the gas-phase reaction PMe2(OMe) → PMe2 + OMe by PBE0-D3(BJ) → P-O bond length to the leaving ligand in the reactant 1.656 Å, total Mayer-Wiberg bond order to the leaving ligand 0.81, relaxed force constant of the bond that breaks 395 N/m, q_Bader(LG), reactant (LG = leaving group) -0.77 e, electronic dissociation energy to unrelaxed fragments 353 kJ mol⁻¹